Simulation summary

Within HISS, S_O near the a-SiO2/monolayer MoS2 interface (4.1 Å deep in the a-SiO2 layer measured from interface 2, bonded to 2 Si) (remark: one site in one model; shallow levels aren't counted) is found to have a thermodynamically stable charge state over the entire 1L-MoS2 band gap of 0.00 e.

Within r2SCAN+rVV10, an O vacancy near the a-Al2O3/monolayer-MoS2 interface (5.2 Å deep in the a-Al2O3 layer measured from interface 1, bonded to 3 Al) (remark: one site in one model; shallow levels aren't counted; a lower structure may be missing) is found to have a thermodynamically stable charge state over the entire 1L-MoS2 band gap of 2 e.

Within HISS, an O dangling bond (backed by two Hf) with Cl in place of the O near the interface of amorphous HfO2 on monolayer MoS2 (distance from interface 2 into the amorphous HfO2: 1.2 Å) (remark: one site in one model; shallow levels aren't counted) is found to have a thermodynamically stable charge state over the entire 1L-MoS2 band gap of 0.00 e.